DFT results

We ran r2SCAN+rVV10 on orthorhombic NpAuRbS3 (Cmcm) and found that its absolute value of eQV_zz/h at the gold nucleus is 237 MHz and its highest NQR transition frequency for Au is 119 MHz.
When tetragonal MnCr3 (P4/mmm) is calculated with r2SCAN + SOC, the magneto-crystalline anisotropy energy density K_MCA is 0.074 MJ/m³ and the MCA energy is 0.0063 meV per magnetic atom.
We ran r2SCAN meta-GGA on tetragonal RuMnCrGe (I-4m2) and found that its ρλ along the worst axis is 21.6 ×10⁻¹⁶ Ω m² and its spin polarisation of the current is -15 %.
We ran r2SCAN + SOC on tetragonal IrNiFeMo (I-4m2) and found that its orbital magnetic moment of nickel with spins along [110] is 0.007 μB and its orbital magnetic moment of iridium with spins along [110] is 0.016 μB.
We ran r2SCAN meta-GGA on orthorhombic AuTm2 (Pnma) and found that its EFG Vzz (Au) is -18.8 ×10²¹ V/m², its gold electric field gradient (EFG) asymmetry parameter is 0.99, its absolute value of eQV_zz/h at the gold nucleus is 249 MHz and its highest NQR transition frequency for Au is 143 MHz.
When tetragonal AgVZr2 (P4/mmm) is calculated with r2SCAN + SOC, the Zr orbital magnetic moment (spin quantization axis along c) is -0.012 μB and the Zr orbital moment for magnetization along the a axis is -0.010 μB.
We ran r2SCAN meta-GGA on hexagonal AuAgSr2P2 (P-6m2) and found that its EFG Vzz (Au) is 52.8 ×10²¹ V/m², its gold electric field gradient (EFG) asymmetry parameter is 0.00, its absolute value of eQV_zz/h at the gold nucleus is 699 MHz and its highest NQR transition frequency for Au is 349 MHz.
We ran r2SCAN with HSE06 band edges on the point defect Hf(Na) in NASICON-type NaHf2As3O12 (in the growth that favours it most) and found that its ΔEf(q = +1) with the Fermi energy at the VBM is 1.16 eV.
When holes in Cd4SiS6 (Cc) is calculated with HSE06 + SOC, the largest ratio of power factor to scattering time at 300 K with a thermopower of at least 100 μV/K in magnitude is 12 ×10¹⁰ W/(m K² s).
We ran r2SCAN with HSE06 band edges on the point defect S(F) in orthorhombic Al2CaSr5O8F2 (Fmm2) (in the growth that favours it most) and found that its ΔEf(q = +2) with the Fermi energy at the VBM is 1.54 eV.
We ran r2SCAN + SOC on orthorhombic GaCa3As3 (Pnma) (remark: The undoped crystal's own electrons and holes change the coefficient by 10 μV/K or more up to 10¹⁹ per cm³ at 900 K, and the second set's often at heavier doping and lower temperature too. Those values hang on the gap, and on giving electrons and holes the same relaxation time. r2SCAN usually makes a gap too narrow. HSE06 gives these bands a gap of 0.95 eV) and found that its thermopower S (undoped, T = 300 K) is -226 μV K⁻¹.
We ran r2SCAN + SOC on tetragonal Co2FeMn (P4/mmm) and found that its magneto-crystalline anisotropy energy density K_MCA is -0.24 MJ/m³ and its MCA energy is -0.017 meV per magnetic atom.
When the point defect Hf(Ga) in β-Ga2O3 (site 4i at 0.34 0 0.19, in the growth that favours it most) is calculated with r2SCAN with HSE06 band edges (remark: further charges may be stable), the formation energy (EF = Eg/2) is -0.59 eV.
When triclinic Ti2O9P2 (P-1) (at 600 K) is calculated with r2SCAN meta-GGA, the frequency ω at which the normalized cumulative κL of 100 nm grains reaches 50% is 72 1/cm and the frequency ω at which the normalized cumulative κL of 100 nm grains reaches 90% is 393 1/cm.
When tetragonal MnCuSbO6 (P42nm) is calculated with r2SCAN meta-GGA, the Curie–Weiss temperature is -65 K.
We ran r2SCAN + SOC on orthorhombic MnHfAs (Pnma) and found that its magneto-crystalline anisotropy energy density K_MCA is 0.84 MJ/m³ and its MCA energy is 0.25 meV per magnetic atom.
When orthorhombic PtNiCoNb (Pmmm) is calculated with r2SCAN meta-GGA (remark: The state that began with all its spins parallel has lost its moments, and lies 31 meV per spin above this order in r2SCAN, which is far less than parallel spins do in the model. So its spins don't follow the model, and none of these values can be relied on), the mean spins by Hirshfeld partitioning (Co) is 1.15 μB.
We ran r2SCAN meta-GGA on tetragonal Au3HfMg2 (P4/mmm) and found that its absolute value of eQV_zz/h at the hafnium nucleus is 457 MHz and its highest NQR transition frequency for Hf is 97.9 MHz.
We ran r2SCAN with HSE06 band edges on the point defect Nb(Ti) in dolomite-type BaTiB2O6 (R-3) (remark: further charges may be stable; The perfect crystal gains by a distortion that a defect or a carrier set off in another calculation, so it is probably unstable at 0 K, and these numbers are for the undistorted form) and found that its donor ionization energy (1+/0) is 0.85 eV.
When the point defect Pb(Li) in rhombohedral PbLi8O6 (R-3) (site 6c at 0 0 0.35, in the growth that favours it most) is calculated with r2SCAN with HSE06 band edges (remark: further charges may be stable), the ΔEf(q = +1) with the Fermi energy at the VBM is -0.18 eV.
We ran r2SCAN with HSE06 band edges on the point defect Mo(V) in beta-VAgO3 (Cm) (site 2a at 0.42 0 0.64) and found that its (1+/0) defect level above the top of the valence band is 2.28 eV and its donor ionization energy (1+/0) is 0.57 eV.
When ScSi in contact with H-terminated diamond(001) is calculated with r2SCAN meta-GGA, the areal energy density of the interface is 1.62 J/m².
When Co on W's site in Bi2W2O9 (Pbcn) (in the growth that favours it most) is calculated with r2SCAN with HSE06 band edges (remark: further charges may be stable), the formation energy (EF = Eg/2) is 3.35 eV.
When orthorhombic NbCa2O4 (Pbam) is calculated with r2SCAN meta-GGA, the band-gap shift per unit pressure is 2.4 meV/GPa, the theoretical dE_g/d ln V is -0.35 eV, the theoretical volume deformation potential of the minimum direct band gap is -0.01 eV and the bulk modulus of elasticity is 142 GPa.